DFT results

| formula | case | method | remark | transition level above valence band of amorphous InGaZnO4 (+4/+3) [eV] |
|---|---|---|---|---|
| N replacing O near the amorphous SiO₂/amorphous InGaZnO₄ interface (structural model 2) | z = 1.5 Å into amorphous InGaZnO₄, with z = 0 at interface 1 | r²SCAN | one site in one model; one charge is only metastable; the defect moves or rebonds away from this site; a nearby site is lower; a lower state of another sort isn't counted; includes a wider rearrangement of the stack; an unsure charge correction; the same calculation in HSE06 missed its lab check | 2.55 |